First-principles data

Compound; Case; Functional; Remark; H binding energy relative to interstitial H 5.2 Å into a-Al2O3, positive if bound, E_F at the VBM of a-InGaZnO4 [eV]; Hydrogen binding energy with respect to interstitial H 5.2 Å into amorphous Al2O3 (positive = bound), Fermi level in the middle of the amorphous InGaZnO4 band gap [eV]
N_O with added H near the a-Al2O3/a-InGaZnO4 interface; 2.7 Å deep in a-Al2O3, measured from interface 1; HSE06; "one site in one model; includes a wider rearrangement of the stack; an unsure charge correction; the passivant doesn't stay bonded at the defect; its depth differs with its charge; not checked against measurements"; -0.16; 0.04